Computed values

Task: estimate the MACE-MPA-0 (machine-learned potential) result for LaTlSeTe (R3m, no. 160).
Answer: V/N 36.0 A^3/atom

Q: What does HISS give for TaW2Ru (C2/m)?
A: The V/N is 15.6 A^3/atom.

Task: estimate the MACE-MPA-0 (machine-learned potential) result for Pt2Cu (I4/mmm).
Answer: V/N 14.5 A^3/atom

Q: What does r²SCAN give for YFe2SiGe (I4mm) (remark: doubtful: it relaxed to a cell whose proportions differ from the given one's by over 8%)?
A: The V/N is 16.1 A^3/atom.

Task: estimate the PET-OMAD-S (machine-learned potential) result for MgZnTe2 (I-42d, no. 122) (+0.5% equibiaxial strain in (110)).
Answer: V/N 30.8 A^3/atom

Task: estimate the PET-OMAD-S+D3(BJ) (machine-learned potential) result for Cu2CdSnSe3Te (Cm, no. 8) (-1.5% equibiaxial strain in (010)).
Answer: V/N 24.0 A^3/atom

Task: estimate the PET-MAD-S 1.6 (machine-learned potential) result for K2HSBr (P21/m).
Answer: V/N 28.3 A^3/atom

Task: estimate the GGA-PBEsol result for ZrTi5 (Cmmm).
Answer: V/N 17.5 A^3/atom